InMoO4F (#12), under 3 GPa pressure
functional: vdW-DF3-opt2
volume: 14.8 Å³ per atom

PdZnSb2 (#164)
functional: DFT (r2SCAN)
energy of formation: -0.24 eV per atom

CsLiSnF6 (P312), on the lattice of CsLiTiF6
functional: MVS
calculated smallest direct gap: 7.099 eV

TiHfCr4 (F-43m)
functional: hybrid DFT (HSE06)
Poisson's ratio (Hill average): 0.351
longitudinal speed of sound in a polycrystal: 6.030 km/s
transverse speed of sound in a polycrystal: 2.886 km/s
elastic Debye temperature: 403.5 K

Co7Al (Fm-3m), -1.5% uniaxial strain along [001]
functional: DFT (r2SCAN)
volume: 11.1 Å³ per atom

CsKH2S2 (#6), +1% (100) biaxial strain
functional: G0W0+BSE
binding energy of the lowest direct exciton: 0.795 eV
energy of the lowest bright exciton: 4.943 eV
refractive index at 589 nm with excitons: 1.740

Pt2CdGa (P4/mmm)
functional: PET-OMat-S (machine-learned potential)
volume: 16.4 Å³ per atom

Cd5SSeTe3 (R3m), -0.8% uniaxial strain along [0001]
functional: DFT (LDA)
volume: 30.3 Å³ per atom

MgZn5S4Se2 (#156), -2% (0001) biaxial strain
functional: DD-PBE0
calculated band gap: 2.95 eV

Y2Ni3P4 (#115)
functional: DFT (PBEsol)
lowest optical phonon at the zone centre (negative if imaginary): 109.9 cm⁻¹
resistivity from phonons at 300 K (in the basal plane): 26.14 μΩ cm
resistivity from phonons at 300 K (along c): 36.77 μΩ cm
electron-phonon coupling constant λ: 0.325
electrons' mean free path at 300 K: 7.199 nm

chalcopyrite ZGP (#122)
functional: DFT (PBEsol)
lowest optical phonon at the zone centre (negative if imaginary): 92.90 cm⁻¹

MgCdHgS3 (P3m1)
functional: DFT (PBEsol)
elastic constant C13: 42.13 GPa
elastic constant C33: 91.52 GPa
elastic constant C44: 14.60 GPa
Poisson's ratio (Hill average): 0.370
longitudinal speed of sound in a polycrystal: 4.077 km/s
transverse speed of sound in a polycrystal: 1.849 km/s

Nb3CN2 (#8)
functional: DFT (r2SCAN)
electron-phonon coupling constant λ: 0.344
electrons' mean free path at 300 K: 5.947 nm

Ta4AlGe (#97)
functional: DFT (r2SCAN)
lowest optical phonon at the zone centre (negative if imaginary): 97.16 cm⁻¹

LiAgZnSiSe3Te (#1)
functional: DFT (PBEsol)
remark: doubtful
static permittivity: 10.3

ZrCu2Ga (#123)
functional: optB86b-vdW
density of states within about 0.2 eV of the Fermi level: 0.852 states/eV per atom
mean Fermi velocity: 3.674 10⁵ m/s